DFT results

crystal	space group	system	lab value	theory	remark	result
NaCl-type RbH	-	+0.75% biaxial strain in the (001) plane	-	PET-MAD-S 1.6 (machine-learned potential)	-	E_strain 0.333 meV/atom; average of the two in-plane principal stresses (tension taken as positive) 0.254 GPa
TaWC	P3m1	-	-	PET-OMAD-S (machine-learned potential)	-	lowest zone-centre optic mode frequency (negative when imaginary) 114.7 cm⁻¹
LuYSi2O7	C2	-0.8% uniaxial strain along [001]	-	TPSS	-	calculated band gap Eg 5.03 eV
In2Te3	Cc	on the lattice of Ga2Te3	-	LDA	-	nearest-neighbor distance averaged over all atoms 2.705 Å; mean bond length between the In site and its 4 nearest neighbours 2.740 Å
Zr2HfGeO8	C222	-	-	PBEsol	-	density 5.901 g/cm3; nearest-neighbor distance averaged over all atoms 1.977 Å; cell parameter a 5.514 Å; unit-cell parameter b 10.38 Å; unit cell dimension c 5.524 Å; mean bond length between the Ge site and its 6 nearest neighbours 1.931 Å
PdFeZn2	P4/mmm	-	-	SevenNet-0 (machine-learned potential)	doubtful: it relaxed to a cell whose proportions differ from the given one's by over 8%	bulk modulus B 130 GPa
Ge2As2Te5	P-3m1	+0.5% uniaxial strain along [11-20]	-	rev-vdW-DF2	-	E_strain 0.143 meV/atom; tension-positive uniaxial stress 0.342 GPa
Hg3S2Se	P3m1	-	-	PBE	-	V/N 28.2 Å³ per atom
InP	-	-	Poisson's ratio = 0.369 (zincblende, 300 K, stress and strain within {111} plane; derived from measured elastic constants, ultrasonic wave velocity), microindentation hardness = 4.1 GPa, longitudinal speed of sound = 5.13 km/s (zincblende, 300 K), transverse speed of sound = 3.08 km/s, Debye temperature = 321 K	PBE+D3(BJ)	-	Voigt-Reuss-Hill Poisson ratio ν_VRH 0.291; theoretical Vickers hardness (Hv, empirical model) 4.799 GPa; longitudinal sound velocity vl (polycrystalline) 4.773 km/s; polycrystalline shear wave velocity 2.593 km/s; elastic Debye temperature θD 292.2 K
KBiRu2O6	Imm2	-1.5% uniaxial strain along [001]	-	r2SCAN	-	density of states within about 0.2 eV of the Fermi energy 0.281 states/eV per atom; spin polarization near the Fermi level -99.18 %; maximum site-projected spin moment 1.398 Bohr magnetons; E_strain 1.485 meV/atom; tension-positive uniaxial stress -2.488 GPa
Ga2Al2P3As	Amm2	+5.4% shear strain between [001] and [010]	-	PBEsol	without LO-TO splitting	highest-frequency Γ mode without LO–TO splitting 433 cm⁻¹
Li2Cu2SeTe	P4mm	-	-	PBEsol	-	elastic stiffness c33 72.29 GPa; elastic stiffness c44 20.14 GPa; Voigt-Reuss-Hill Poisson ratio ν_VRH 0.316; longitudinal sound velocity vl (polycrystalline) 3.676 km/s; polycrystalline shear wave velocity 1.908 km/s; elastic Debye temperature θD 247.6 K